First-principles data

We ran EAM (force field) on L10 AuAg and found that its volume is 16.8 Å³ per atom.
When the (11-20) surface of Hg2SSe (P3m1) (8.5 Å film) is calculated with PBE+D3(BJ), the ionization energy is 5.49 eV.
When SrSnPb2 (P4/mmm, tetragonal) is calculated with WC, the highest zone-centre vibration of the computed cell is 132.3 cm⁻¹.
When a slab cut parallel to the (111) plane of cobalt (Co) (thickness ≈ 8 Å, Au substituted for the outermost Co) is calculated with AM05, the magnetic moment is 0.82 μB per atom.